First-principles data

## NbIn (I4/mmm, tetragonal), substitutional Ga impurity at the In site (GaIn), 1 in every 12 substituted
r2SCAN+SOC results
remark: doubtful: it includes the strain energy of another functional's geometry
ΔE_sub: -0.1 eV

## Ga2GeO5 (Pnnm, orthorhombic), substitutional S impurity at the O site (SO) (site 2 of 4), 1 in every 20 substituted
HSE06 results
ΔE_sub: 3.4 eV

## GeCSi6 (Cmm2, orthorhombic)
GFN1-xTB (tight binding) results
electronic density of states near the Fermi level (within about 0.4 eV): 0.131 states/eV per atom

## TaNi4Al5 (P4/mmm, tetragonal)
PBEsol results
electronic density of states near the Fermi level (within about 0.2 eV): 0.384 states/eV per atom

## YCuP (I4_1md, tetragonal)
HSE06 results
remark: doubtful: it includes the strain energy of another functional's geometry
formation energy per atom: -1.1 eV atom⁻¹

## Cs2BaZn2S4 (C2/m, monoclinic)
HSE06 results
unit-cell edge length a: 16.59 Å
lattice parameter b: 4.212 Å
c: 8.538 Å
density: 4.004 g/cm^3
mean nearest-neighbour (NN) spacing: 2.674 Å
lattice angle β of the conventional cell: 112.9 deg

## zincblende beryllium selenide (F-43m, cubic), substitutional Ir impurity at the Be site (IrBe), 1 in every 27 substituted
HISS results
remark: doubtful
calculated widest band gap in the vicinity of the Fermi level: 1.899 eV
experiment: undoped BeSe (F-43m): band gap = 4.0 eV

## ZrPtIn5 (P4/mmm, tetragonal), neutral In interstitial (In(i)), 28-atom supercell
r2SCAN+SOC results
electronic density of states near the Fermi level (within about 0.4 eV): 0.450 states/eV per atom

## CuIrS2 (C2/m, monoclinic), (001) surface plane, thickness t = 12.2 Å
optB86b-vdW results
remark: doubtful: it includes the strain energy of another functional's geometry
specific surface energy: 1.0 J m-2

## CoSb2-type iridium pernitride, substitutional Hf impurity at the Ir site (HfIr), 1 in every 16 substituted
MACE-MPA-0 (machine-learned potential) results
remark: doubtful
ΔE_sub: -4.2 eV

## wurtzite ZnO (P63mc), As substituting for Zn, 1 in 24
PBEsol results
ΔE_sub: 2.8 eV

## La3Pd2NiSn3 (P-62m, hexagonal), (10-10) surface plane, thickness t = 13.1 Å
PBEsol results
specific surface energy: 1.2 J m-2